DFT results

r2SCAN on HSE06 geometries gives Co_{La} in hexagonal La2O3 (charge -2, spin 1, about C1 symmetry, nucleus: La with 7 O at 2.37 to 2.71 Å and 1 Co at 3.10 Å, 3.1 Å from the atom with the most spin) (remark: hardly checked against measurements for such a metal; the isotropic part lacks core polarization) a ¹³⁹La Fermi contact hyperfine coupling of -3.24 MHz and a lanthanum-139 axial hyperfine parameter b (with A∥ = a + 2b) of -0.45 MHz.